Computed values

- amorphous InGaZnO_x (In/Ga/Zn molar ratio 1/1/4), O atom (bonded to 2 In, 1 Ga and 1 Zn at 1.91 to 2.20 Å), pristine, quenched model 3: r2SCAN meta-GGA (remark: such values missed their lab check; a learned potential made the glass) ¹⁷O C_Q 1.67 MHz, electric field gradient asymmetry parameter 0.39
- amorphous In-Ga oxide (In:Ga = 3:1), O atom (bonded to 2 In and 1 Ga at 1.81 to 2.19 Å), defect-free, quenched sample 2: HSE06 on r2SCAN geometries (remark: such values missed their lab check; a learned potential made the glass) ¹⁷O C_Q 5.61 MHz
- amorphous indium-zinc oxide (1:3 In:Zn), O atom (bonded to 2 In and 2 Zn; 3.47 Å from the defect) at an O vacancy holding one H (charge +1; as H on metal; the missing O was bonded to 1 In and 3 Zn; nearest metals Zn at 1.7 Å, In at 2.1 Å, Zn at 2.2 Å, Zn at 2.5 Å and Zn at 3.1 Å): HSE06 on r2SCAN geometries (remark: such values missed their lab check; a learned potential made the glass) ¹⁷O C_Q -2.06 MHz
- amorphous InGaZnO_x (In/Ga/Zn molar ratio 4/1/1), O atom (bonded to 3 In and 1 Zn at 2.10 to 2.15 Å), pristine, quenched model 1: HSE06 on r2SCAN geometries (remark: such values missed their lab check; a learned potential made the glass) ¹⁷O C_Q 2.38 MHz